DFT results

NaSrPd4 (F-43m, No. 216) was studied in DFT (r2SCAN), where its volume per atom equals 19.0 Å3/atom. Within r2SCAN+rVV10, K3La2PrS6 (C2/m, No. 12) is found to have a volume per atom of 28.4 Å3/atom. Cr3NiB3 (Cmcm, No. 63) was studied in DFT (r2SCAN), where its volume per atom equals 8.8 Å3/atom. Within r2SCAN+U, MgCoSn2V3(PO4)6 (P1, No. 1) is found to have a volume per atom of 12.7 Å3/atom. Ba2NiIrO6 (Fm-3m, No. 225) was studied in r2SCAN+U, where its volume per atom equals 13.1 Å3/atom. Within DFT (r2SCAN), Sc3ZnGa3Ge2 (P-62m, No. 189) is found to have a volume per atom of 17.6 Å3/atom. KOsOF4 (C2/m, No. 12) was studied in DFT (r2SCAN), where its volume per atom equals 14.2 Å3/atom. Within DFT (r2SCAN), Pd8BiSe2 (P-1) is found to have a volume per atom of 16.9 Å3/atom.